Formula  Space group  Theory  Remark  ΔH_mix relative to Al₅N₂P₃ (Imm2) and Al₅N₂Sb₃ (Imm2) [meV/atom]
monoclinic Al₅N₂PSb₂  Cm  LDA  doubtful: it includes the strain energy of another functional's geometry  24.80